Computed values

Within r2SCAN+rVV10, an isolated Y adatom on free-standing graphene containing a Stone-Wales defect (at its final position after adsorption) (remark: the atom heals the defect) is found to have a Bader charge of Y of 1.02 e and a r_min(Y–C) of 2.56 Å.

Within HSE06 on r2SCAN geometries, a Ga atom (neighbours O at 1.82, 1.84, 1.86 and 2.19 Å; nearest metal Ga at 2.90 Å; 2.09 Å from the defect) at an O vacancy (charge +1; the missing O was bonded to 3 Ga; nearest metals Ga at 1.9 Å, Ga at 2.1 Å, Ga at 2.3 Å, Ga at 3.3 Å and In at 3.4 Å) in amorphous indium-gallium oxide (1:1 In:Ga) (remark: not checked against measurements; a learned potential made the glass; the structure isn't a minimum in HSE06; it may ionize in a larger cell; this method's Ga and In couplings were 30 to 70% too small in two measured radicals; the isotropic part lacks core polarization; this form is never the stable one in HSE06) is found to have an isotropic ⁶⁹Ga hyperfine interaction A_iso of 279 MHz, a gallium-69 principal hyperfine value of least magnitude of 264 MHz, a principal ⁶⁹Ga HFCC (middle in magnitude) of 265 MHz and a principal ⁶⁹Ga HFCC (largest in magnitude) of 309 MHz.

Pd5 cluster adsorbed on clean alpha-Al2O3(0001) (lowest-energy structure found, unreacted with the surface) was studied in r2SCAN+rVV10 (remark: this method missed its lab check), where its average adatom–adatom binding energy per atom of the cluster, isolated-adatom reference (positive = attractive) equals 1.02 eV, its single-atom removal energy, referenced to an isolated adatom on the surface equals 1.27 eV, its average energy per atom needed to remove all atoms of the cluster from the surface to vacuum as free atoms equals 2.86 eV and its fragmentation energy into adsorbed clusters of 3 and 2 atoms equals 2.31 eV.

the reaction Al(N(CH3)2)(C2H5)* → Al(N(CH3)2)* + C2H5* on Al-terminated γ-TiAl(110) was studied in rev-vdW-DF2 (remark: this method missed its lab check), where its activation barrier relative to the adsorbed reactant equals 0.84 eV.

Within DFT (r2SCAN), Ga-site Bi in monoclinic GaAl7N8 (space group Cm) (alloy with an ordered atomic arrangement) (remark: this charge state isn't settled) is found to have a Q_Bader(Bi), q = -2 of 0.35 e.

Within r2SCAN+rVV10, the etch step (*NH)(*O)2SiF + HF(g) + H2O(g) → (*NH)(*O)SiF2 + *OH + H2O(g) (HF breaking the Si-O back bond, with H2O as the proton's relay; NH in place of one of the site's O neighbours) on single-silanol-terminated (101) surface of α-cristobalite SiO2 with a hydroxyl density of 4.9 nm⁻² (cell area 1.63 nm²) (remark: not checked against measurements; a better way to the gas may need less) is found to have a desorption energy of the gas-phase product of 0.72 eV.

a single Rh adatom at an A step (with a square microfacet), with In in every second site of its edge, of Rh(111) was studied in DFT-PBEsol (remark: the same calculation in r2SCAN+rVV10 missed its lab check on metal adatoms; the added element's arrangement is assumed), where its E_ads at the step foot (vs. free atom, negative = bound) equals -6.179 eV.

A Ga atom (neighbours O at 1.88, 1.91, 1.93, 1.99 and 1.99 Å; nearest metal In at 2.71 Å; 4.28 Å from the defect) at an O vacancy (charge +1; the missing O was bonded to 3 Ga; nearest metals Ga at 1.7 Å, Ga at 1.9 Å, Ga at 2.6 Å, Ga at 3.4 Å and Zn at 3.4 Å) in amorphous In-Ga-Zn oxide (In:Ga:Zn = 1:2:1) was studied in DFT (r2SCAN) (remark: not checked against measurements; a learned potential made the glass; this method's Ga and In couplings were 30 to 70% too small in two measured radicals; the isotropic part lacks core polarization; this form is never the stable one in HSE06), where its isotropic ⁶⁹Ga hyperfine interaction A_iso equals 24.1 MHz, its gallium-69 principal hyperfine value of least magnitude equals 22.2 MHz, its principal ⁶⁹Ga HFCC (middle in magnitude) equals 22.7 MHz and its principal ⁶⁹Ga HFCC (largest in magnitude) equals 27.3 MHz.

Within rev-vdW-DF2, the SiH3SiH2SiH2* → SiH3SiH2* + SiH2* step on the Si-terminated IrSi(011) surface, indexed with b < a < c (remark: this method missed its lab check; an adsorbate has partly split; a lower path, on which other bonds change too, may exist) is found to have an activation barrier relative to the adsorbed reactant of 0.74 eV.

Au on Ga's site in β-Ga2O3 (space group C2/m) (octahedral Ga site, charge +2) was studied in hybrid DFT (HSE06), where its Au-O bond length (4 nearest O atoms) equals 1.98 Å, its Au–O bond-stretching force constant (4 nearest O neighbours) equals 15.8 eV/Å², its interatomic distance r between Au and its 5th–6th closest O atoms equals 2.01 Å and its Au–O stretching force constant for the 5th to 6th nearest O atoms equals 13.3 eV/Å².

Within r2SCAN+rVV10, the reaction N-TiCl3* + NH3 → N-TiCl2(NH2)* + HCl (co-reactant's ligand exchange; following N-H* + TiCl4 → N-TiCl3* + HCl; the grafted Ti is bonded to one N and two NH of the surface) on TiN(111), with a full layer of NH in the places of the next N (0.93 nm² supercell) (remark: this method missed its lab check on barriers; a lower path may exist) is found to have a ΔE‡ (from the adsorbed state) of 1.60 eV, a transition state energy with respect to the isolated reactants of 0.93 eV, a reverse barrier from the adsorbed products of 0.10 eV and an Ea,overall incl. desorption (largest energy increase from any state to a later one) of 1.78 eV.

Within DFT (r2SCAN), an O atom (bonded to 2 In and 1 Ga; 3.17 Å from the defect) at an O vacancy holding one H (charge +1; as H on metal; the missing O was bonded to 1 In, 2 Ga and 1 Zn; nearest metals Ga at 1.9 Å, Ga at 2.2 Å, In at 2.3 Å, Zn at 2.5 Å and Ga at 3.0 Å) in low-density amorphous InGaZnO4 (4.75 g/cm³) (remark: such values missed their lab check; a learned potential made the glass) is found to have a ¹⁷O quadrupole coupling constant (C_Q) of 6.34 MHz and an asymmetry ηQ of the quadrupole coupling tensor of 0.28.

Within PBE0-D3(BJ)/SMD//B3LYP-D4, HCl-induced splitting of GeH2(OH)-SGeH3 (GeS2 model cluster) at its Ge–S bond under aqueous conditions (direct mechanism with no adduct intermediate, 3 additional explicit waters, preformed etchant complex at 1 mol/L) (remark: this method missed its lab check) is found to have an effective activation Gibbs energy at 25 °C (maximum rise above the lowest preceding minimum, reactants included) of 56.4 kJ mol⁻¹ and a log10 k (Eyring, per bond, k in s⁻¹, 25 °C, 1 M preassociated etchant) of 2.9.

the gas-phase electron-impact dissociative ionization BFBr + e⁻ → F⁺ + BBr + 2e⁻ was studied in CCSD(T)//ωB97X-D3(BJ) (remark: not checked against measurements), where its thermodynamic threshold (T = 0 K) equals 22.68 eV.

one additional O atom incorporated in an amorphous Ta36Si14N50 matrix (in one cell, at the most stable site, with nearby atoms Si 1.73, Ta 2.00, Ta 2.64 Å away, without zero-point energy) was studied in RPBE on rescaled r2SCAN geometries (remark: not checked against measurements; a learned potential made the glass), where its dissolution energy per atom from gaseous triplet O2 at the most stable site equals -3.34 eV.

CCHC(ads) → CHC(ads) + C(ads) on Ni(111) was studied in rev-vdW-DF2 (remark: not checked against measurements), where its surface reaction energy ΔE, each adsorbate in its own cell equals 0.23 eV.

Within transition-state theory on rev-vdW-DF2//r2SCAN+rVV10 (no better than guessing on published processes), the initial uptake of RuO4 with no inhibitor on clean TiN(100) vs. amorphous Si3N4 (4.3 NH2/nm², 4.3 NH/nm²) (under 10 Pa of precursor) (remark: this method missed its lab check on sticking probabilities; first steps on ideal surfaces, not a film's selectivity; one patch of a glass that a learned potential made; the limits are for a further step that takes 1 s or no time; the slab has a lower form; this approach missed its lab check on selectivity; uptake on TiN(100) may be too high) is found to have a lower limit of log10(uptake rate on TiN(100) / uptake rate on Si3N4) at 350 °C of 7.8 and an upper estimate of the log10 relative uptake rate, TiN (100) versus Si3N4, at 350 °C of 10.1.

An O atom (bonded to 1 In and 2 Ga; 3.03 Å from the defect) at an O vacancy holding two H (charge 0; as two H on metals; the missing O was bonded to 1 In, 1 Ga and 2 Zn; nearest metals In at 1.9 Å, Zn at 2.4 Å, Zn at 2.4 Å, Ga at 2.7 Å and Zn at 3.4 Å) in amorphous 1:1:2 indium-gallium-zinc oxide was studied in DFT (r2SCAN) (remark: such values missed their lab check; a learned potential made the glass; includes a lasting rearrangement of the glass), where its ¹⁷O quadrupole coupling constant (C_Q) equals 5.73 MHz and its asymmetry ηQ of the quadrupole coupling tensor equals 0.52.

Within HSE06-D3(BJ)//r2SCAN+rVV10, the reaction Si-H* + SnCl4 → Si-Cl* + SnHCl3 on 2×1-reconstructed Si(100) with both atoms of each dimer terminated by one H apiece (surface cell area 1.18 nm²) (remark: not checked against measurements) is found to have an E(adsorbed products) − E(separated reactants) of -0.70 eV, a reaction energy including product desorption, relative to the separated reactants of -0.26 eV and a by-product desorption energy of 0.43 eV.

the reaction of adsorbed MoCl4 with adsorbed Zn to give adsorbed MoCl3 and adsorbed ZnCl on Mo(110) pre-covered with 14.3 Zn atoms per nm² (supercell area of 1.12 nm²) was studied in r2SCAN+rVV10//rev-vdW-DF2 (remark: the same calculation in rev-vdW-DF2 missed its lab check on clean surfaces' barriers), where its Ea relative to separately adsorbed reactants equals 0.79 eV.

Substitutional H in diamond-cubic germanium (space group Fd-3m) was studied in DFT (r2SCAN) (remark: this charge state isn't settled), where its nearest-neighbour H–Ge distance, charge state -1 equals 1.59 Å, its off-center displacement of H (charge state -1) equals 1.08 Å, its nearest-neighbour H–Ge distance, charge state -2 equals 1.58 Å, its off-center displacement of H (charge state -2) equals 1.08 Å, its nearest-neighbour H–Ge distance, charge state -3 equals 1.56 Å and its off-center displacement of H (charge state -3) equals 1.19 Å.

Al substituting for Si at the (112)[1-10] symmetric tilt grain boundary in C11b MoSi2 (2.44 solute atoms per nm²) was studied in DFT (r2SCAN), where its minimum Al-Si internuclear distance equals 2.59 Å, its minimum Al-Mo internuclear distance equals 2.65 Å, its Bader charge of the Al solute equals 1.89 e and its grain boundary expansion relative to the clean boundary, measured along the boundary normal equals 0.01 Å.

Within scalar-relativistic Hartree-Fock, a free pair of neutral bromine and rubidium atoms (lowest electronic state found, relative to the separated-atom limit) (remark: not checked against measurements) is found to have an interatomic potential at 0.7 Å of 655.8 eV, an interatomic potential at 0.8 Å of 406.9 eV, an interatomic potential at 0.9 Å of 267.7 eV, an interatomic potential at 1 Å of 182.0 eV, an interatomic potential at 1.1 Å of 125.0 eV and an interatomic potential at 1.2 Å of 86.71 eV.

gaseous TiH3 (name: titanium trihydride) was studied in ωB97X-D3(BJ), where its Hirshfeld partial charge on titanium equals 0.54 e, its partial charge per H atom (Hirshfeld) equals -0.18 e, its spin population (Hirshfeld) of the titanium atom equals 1.05 and its spin population (Hirshfeld) of each hydrogen atom equals -0.02.

an unsupported 6-cation-layer HfO2 (001) slab cleaved from the tetragonal P42/nmc phase (HCl adsorbed on both surfaces at 2 per 25 Å² each, indexed to lattice parameters 3.6, 3.6 and 5.2 Å) was studied in one-shot HSE06 on r2SCAN+rVV10 orbitals and geometries (remark: not checked against measurements), where its surface energy (mean of both faces, relative to the crystal and free HCl at 0 K) equals -0.05 J/m2, its energy with respect to the bulk monoclinic (P21/c) phase and isolated HCl at 0 K equals 141.3 meV per cation, its E_rel of the parent crystal (reference: bulk monoclinic P21/c) equals 155.5 meV per cation and its total-energy change on adsorption per HCl added to the pristine slab (negative if stabilizing) equals -1.100 eV.

Within RPBE, N on Si's site in NbSi2 (space group P6222) (remark: not checked against measurements) is found to have a formation energy relative to the most stable N site in the extreme Nb-rich limit, where a native defect has zero formation energy of 0.22 eV, a formation energy relative to the most stable N site in the extreme Si-rich limit, where a native defect has zero formation energy of 3.10 eV and a relative formation energy of N (most stable site = 0) at chemical potentials midway between the two limits of 1.27 eV.

the reaction Al(CH3)2Cl* → Al(CH3)Cl* + CH3* on Al-terminated θ-CuAl2(001) precovered with 21.9 Cu per nm² (1.46 nm² cell) was studied in optB88-vdW//rev-vdW-DF2 (remark: the same calculation in rev-vdW-DF2 missed its lab check on clean surfaces' barriers; the surface itself rearranges; the layer rearranges into a lower form than its reference; an adsorbed state may be short-lived; it may split as it lands; the layer has a lower arrangement that the search missed; the barrier may be too high, as the path starts above the reactants' lowest state; counts from the reactant's rearranged layer; the top may be too high, as its layer is in a higher form than the reactant's; the layer is metastable), where its activation barrier relative to the adsorbed reactant equals 0.86 eV.

a shorted capacitor of tetragonal (P4mm) BaTiO3 (001) between Al(001) electrodes (17 cation planes thick, ending in TiO2, fcc Al strained to fit the film, abrupt single-domain model, planes counted from the interface that the polarization points away from) was studied in r2SCAN+rVV10 (remark: not checked against measurements), where its polar cation–anion off-centring along the film normal in cation layer 1 equals 0.24 Å, its polar cation–anion off-centring along the film normal in cation layer 2 equals 0.16 Å, its polar cation–anion off-centring along the film normal in cation layer 3 equals 0.17 Å, its polar cation–anion off-centring along the film normal in cation layer 4 equals 0.14 Å, its polar cation–anion off-centring along the film normal in cation layer 5 equals 0.15 Å and its polar cation–anion off-centring along the film normal in cation layer 6 equals 0.13 Å.

Within RPBE//rev-vdW-DF2, W(N(CH3)2) adsorbed on Si-terminated tetragonal WSi2(112) (remark: the same calculation in rev-vdW-DF2 missed its lab check) is found to have a formation energy (reference phases: W(s), CH4(g), NH3(g), H2(g)) of 2.02 eV.

Within r2SCAN ΔSCF on r2SCAN+rVV10 geometries, a C atom (bonded to 3 H and N; one of 2 alike) of intact adsorbed HNMe2 on clean (110)-oriented NiAl surface (areal coverage of 1.08 per square nanometer) (remark: not checked against measurements) is found to have an initial-state part of the C 1s shift (relative to C bonded to 3 H and N in gaseous HNMe2, after adding the adsorbate-free surface's work function) of 1.72 eV.

HNMe2 adsorbed on bare MgO(100) (associative (non-dissociative) adsorption at 0.71 nm⁻²) was studied in rev-vdW-DF2//r2SCAN+rVV10, where its E_ads (negative for stable adsorption) equals -0.72 eV.

perovskite-type SrTiO3 ((110) film at -2% biaxial strain, space group Imm2) was studied in HSE06 on r2SCAN+rVV10 geometries (remark: not checked against measurements), where its calculated band gap Eg equals 3.50 eV.